{"compound": "MeCp-precovered Ir(211) (1.6 ligands/nm²) with adsorbed NH2", "system": "cell cross-section 1.82 nm^2", "method": "r2SCAN+rVV10//rev-vdW-DF2", "remark": "the same calculation in rev-vdW-DF2 missed its lab check on clean surfaces", "formation energy ΔE_f with respect to gaseous NH3 and H2 [eV]": -1.24}